DFT results

isolated neutral Kr–Kr atom pair, lowest electronic state found, relative to the separate atoms / scalar-relativistic CCSD(T) (remark: the same calculation in r2SCAN missed its lab check on noble gases' repulsion below 80 eV) / interaction potential at an internuclear distance of 0.6 Å 1149.1 eV / interaction potential at an internuclear distance of 0.7 Å 660.8 eV / interaction potential at an internuclear distance of 0.8 Å 411.9 eV / interaction potential at an internuclear distance of 0.9 Å 272.6 eV / interaction potential at an internuclear distance of 1 Å 186.7 eV / interaction potential at an internuclear distance of 1.1 Å 129.7 eV
isolated neutral K–K atom pair, lowest electronic state found, relative to the separate atoms / scalar-relativistic LDA (remark: not checked against measurements) / interaction potential at an internuclear distance of 1.1 Å 66.51 eV / interaction potential at an internuclear distance of 1.2 Å 47.92 eV / interaction potential at an internuclear distance of 1.3 Å 34.47 eV / interaction potential at an internuclear distance of 1.4 Å 24.88 eV / interaction potential at an internuclear distance of 1.5 Å 17.88 eV / interaction potential at an internuclear distance of 1.6 Å 12.77 eV